Formula  Case  Functional  Remark  Result
NMe3 adsorbed on fluorinated α-Al2O3(0001), with 15.3 bridging F per nm²  associative (non-dissociative) adsorption at 0.73 nm⁻²  rev-vdW-DF2//r2SCAN+rVV10  not checked against measurements  adsorption energy (negative if bound) -0.37 eV
SiBr3I adsorbed on Si-terminated ZrSi2(021) (axes c < a < b)  -  RPBE//rev-vdW-DF2  the same calculation in rev-vdW-DF2 missed its lab check  adsorption energy (negative if bound) 0.14 eV; formation energy (against HBr(g), SiH4(g), HI(g) and H2(g)) -2.41 eV
InI₃ adsorbed on the α-cristobalite SiO₂ (101) surface (4.9 single silanols nm⁻²)  associative (non-dissociative) adsorption at 0.61 nm⁻²  rev-vdW-DF2//r2SCAN+rVV10  the same calculation in r2SCAN+rVV10 missed its lab check; counts from the monomer, though the vapour can be largely dimers  adsorption energy (negative if bound) -0.98 eV
adsorbed BCl₃ on unpassivated Si(100) with a p(2×2) buckled-dimer reconstruction  associative (non-dissociative) adsorption at 0.85 nm⁻²  RPBE-D3//r2SCAN+rVV10  the same calculation in r2SCAN+rVV10 missed its lab check; at best metastable, as a reacted form is lower in r2SCAN+rVV10  adsorption energy (negative if bound) -0.98 eV
AlH₃(N(CH₃)₃) on the (111) surface of copper  -  optB88-vdW//rev-vdW-DF2  the same calculation in rev-vdW-DF2 missed its lab check  adsorption energy (negative if bound) -1.51 eV; formation energy (against Al(s), CH4(g), NH3(g) and H2(g)) 0.87 eV
HfCl4 adsorbed on fluorinated MgO(111), with 13.1 bridging F per nm²  associative (non-dissociative) adsorption at 1.09 nm⁻²  rev-vdW-DF2//r2SCAN+rVV10  not checked against measurements  adsorption energy (negative if bound) -0.30 eV
CH3 adsorbed on Al/Ni-terminated NiAl(110) precovered with 5.3 CH3 per nm²  surface cell area 0.94 nm²  RPBE//rev-vdW-DF2  the same calculation in rev-vdW-DF2 missed its lab check on clean surfaces  adsorption energy (negative if bound) -1.11 eV; change in adsorption energy from the clean surface (positive if weaker) 0.01 eV
PH₃ on p(2×2)-O/Ru(0001), 0.25 ML O in hcp hollows  associative (non-dissociative) adsorption at 0.99 nm⁻²  r2SCAN+rVV10  not checked against measurements; at best metastable, as a reacted form is lower in r2SCAN+rVV10  adsorption energy (negative if bound) -2.02 eV
C₂H₄(ads) on clean Pt(111)  associative (non-dissociative) adsorption at 0.94 nm⁻²  rev-vdW-DF2  the same calculation in r2SCAN+rVV10 missed its lab check  adsorption energy (negative if bound) -1.46 eV
Zr(NMe2)4 adsorbed on a free sheet of graphene  coverage 0.77 per nm², intact  rev-vdW-DF2//r2SCAN+rVV10  not checked against measurements  adsorption energy (negative if bound) -0.64 eV
Hf(NEtMe)4 adsorbed on a free monolayer of h-BN  coverage 0.74 per nm², intact  HSE06-D3//r2SCAN+rVV10  not checked against measurements  adsorption energy (negative if bound) -0.81 eV
CH₃CH(CH₃)OH/W(110) adsorption system  -  RPBE//rev-vdW-DF2  the same calculation in rev-vdW-DF2 missed its lab check  adsorption energy (negative if bound) -0.25 eV; formation energy (against CH4(g), H2O(g) and H2(g)) 2.34 eV
ClF3 adsorbed on bare monoclinic HfO2(-111)  coverage 0.76 per nm², intact  RPBE-D3//r2SCAN+rVV10  not checked against measurements; at best metastable, as a reacted form is lower in r2SCAN+rVV10  adsorption energy (negative if bound) -1.30 eV
MeOH adsorbed on Si0.5Ge0.5(100)-(2×1), with one Cl on each dimer atom  coverage 0.82 per nm², intact  ωB97M-V//r2SCAN+rVV10  not checked against measurements; one random arrangement of the alloy  adsorption energy (negative if bound) -0.39 eV
SiO adsorbed on C54-TiSi₂(111) with Si termination  -  optB88-vdW//rev-vdW-DF2  the same calculation in rev-vdW-DF2 missed its lab check  adsorption energy (negative if bound) -2.22 eV; formation energy (against H2O(g), SiH4(g) and H2(g)) -0.99 eV
atomic Cl adsorbed on Si-terminated CoSi2(111) precovered with 2.0 Co(Cp) per nm²  surface cell area 1.49 nm²  optB88-vdW//rev-vdW-DF2  the same calculation in rev-vdW-DF2 missed its lab check on clean surfaces  adsorption energy (negative if bound) -3.71 eV
MeOH adsorbed on bare α-MoO3(010)  coverage 0.77 per nm², intact  rev-vdW-DF2//r2SCAN+rVV10  -  adsorption energy (negative if bound) -0.30 eV
trifluoroacetylacetone (enol) adsorbed on bare Ir(111)  coverage 0.98 per nm², intact  rev-vdW-DF2  the same calculation in r2SCAN+rVV10 missed its lab check  adsorption energy (negative if bound) -1.54 eV
Zr(NMe2)4 adsorbed on bare anatase TiO2(101)  associative (non-dissociative) adsorption at 0.52 nm⁻²  HSE06-D3//r2SCAN+rVV10  not checked against measurements; partly dissociated, with a bond stretched by over 18%  adsorption energy (negative if bound) -3.93 eV
Cr(CO)6 adsorbed on β-Si3N4(0001) with 6.0 NH2 and 6.0 NH per nm²  coverage 0.67 per nm², intact  HSE06-D3//r2SCAN+rVV10  not checked against measurements  adsorption energy (negative if bound) -0.48 eV
CH₃C(CH₂)OH/Co(0001) adsorption system  -  optB88-vdW//rev-vdW-DF2  the same calculation in rev-vdW-DF2 missed its lab check  adsorption energy (negative if bound) -1.08 eV; formation energy (against CH4(g), H2O(g) and H2(g)) 2.23 eV
BH2Br adsorbed on Mo(110)  -  optB88-vdW//rev-vdW-DF2  the same calculation in rev-vdW-DF2 missed its lab check; some starts fell apart, so it may be short-lived  adsorption energy (negative if bound) -2.82 eV; formation energy (against BH3(g), HBr(g) and H2(g)) -3.67 eV
trimethylgallium (TMG) on pristine GaAs(110)  associative (non-dissociative) adsorption at 0.74 nm⁻²  RPBE-D3//r2SCAN+rVV10  the same calculation in r2SCAN+rVV10 missed its lab check; at best metastable, as a reacted form is lower in r2SCAN+rVV10  adsorption energy (negative if bound) -0.73 eV
atomic N adsorbed on 4H-SiC(0001), with one H on each top Si atom  coverage 1.02 per nm²  rev-vdW-DF2//r2SCAN+rVV10  not checked against measurements; at best metastable, as a reacted form is lower in r2SCAN+rVV10; a bond of the surface opens  adsorption energy (negative if bound) -2.11 eV; adsorption energy (against half a free N2 molecule) 3.05 eV